{"compound": "cristobalite-like GeSe2", "space_group": "I-42d", "system": "As on Se's site", "method": "DD-RSH-CAM", "distance from the As atom to its nearest neighbour, Ge (charge +1) [Å]": 2.49, "displacement of the As atom from the lattice site (charge +1) [Å]": 0.72, "distance from the As atom to its nearest neighbour, Ge (charge 0) [Å]": 2.43, "displacement of the As atom from the lattice site (charge 0) [Å]": 0.24, "distance from the As atom to its nearest neighbour, Ge (charge -1) [Å]": 2.34, "displacement of the As atom from the lattice site (charge -1) [Å]": 0.20}
{"compound": "zinc-blende GeSi", "space_group": "F-43m", "system": "interstitial As", "method": "DFT-HSE06", "distance from the As atom to its nearest neighbour, Ge (charge +1) [Å]": 2.42, "distance from the As atom to its nearest neighbour, Ge (charge 0) [Å]": 2.33, "distance from the As atom to its nearest neighbour, Si (charge -1) [Å]": 2.21}